Formula, System, Functional, Remark, "Al 2p3/2 binding energy (referenced to the vacuum level of the adsorbate-free surface, calibrated to one measured line) [eV]"
pristine surface of amorphous Al2O3, "surface Al atom (bonded to 3 O, and to F of the adsorbate; 0.2 Å below the adsorbate-free surface's top heavy atom) beside intact adsorbed WF6, surface coverage 0.90 nm⁻²", HSE06 ΔSCF on r²SCAN+rVV10 geometries, "its lab check passed, but had no case like this; one small patch, and a learned potential made the glass; partly dissociated, with a bond stretched by over 18%; its calibration, in a metal, may not carry over; at best metastable, as a reacted form is lower", 80.44